Simulation summary

- FeCo2B4 in Immm: DFT-r2SCAN calculated bandgap energy 0.00 eV